{"compound": "dried amorphous SiO2, with strained, exposed Si and 1.4 free OH per nm²", "system": "surface O atom (bonded to 2 Si, and to Al of the adsorbate; 0.4 Å below the adsorbate-free surface's top heavy atom) beside intact adsorbed AlMe3, coverage 0.69 per nm²", "method": "r2SCAN+rVV10", "remark": "one small patch, and a learned potential made the glass; the surface is metastable, as it has a lower form; partly dissociated, with a bond stretched by over 18%; at best metastable, as a reacted form is lower", "O-Si bond length (min) [Å]": 1.72, "largest bond length d(O–Si) [Å]": 1.87, "interatomic distance of the O-Al bond (substrate to adsorbate) [Å]": 1.83}
{"compound": "clean Si-Co-Si trilayer-terminated CoSi2(111)", "system": "O atom (bonded to 2 Si and Co of the surface) of reacted O3 (split into 2 × O (on Si) and O (on Co and Si)), surface coverage 0.91 nm⁻²", "method": "r2SCAN+rVV10", "remark": "other products may be lower", "shortest O–Si bond length to the surface [Å]": 1.66, "d_max(O–Si) to the surface [Å]": 1.76, "O(adsorbate)-Co(surface) bond distance [Å]": 1.99, "vertical distance above the highest heavy atom of the adsorbate-free surface [Å]": 0.0}